Computed values

TiSi3C4 in P-4m2, -1% biaxial strain in the (001) plane / PBEsol on HSE06 bands + spin-orbit coupling (remark: doubtful) / cross-plane electron mobility (normal to the strained plane, 300 K) 71.03 cm2/V·s